With DFT (LDA), we obtain for the (10-10) surface of BaSr (space group P-3m1) (14.7 Å film) (remark: doubtful: it includes the strain energy of another functional's geometry) a surface formation energy of 0.39 J/m².
With MACE-MPA-0 (machine-learned potential), we obtain for a (100)-oriented surface of C2 Hf3 O1 (space group C2/m, #12) (14.6 Å film) a surface formation energy of 2.14 J/m².
Calculations on a (001)-oriented surface of Nb2 O6 Ta1 (space group P42/mnm, #136) (17.5 Å film) with DFT (PBEsol) yield a surface formation energy of 1.26 J/m².
Calculations on a (11-20)-oriented surface of Al1 In1 Sc1 (space group P-6m2, #187) (7.0 Å film) with DFT (r2SCAN) yield a surface formation energy of 1.00 J/m².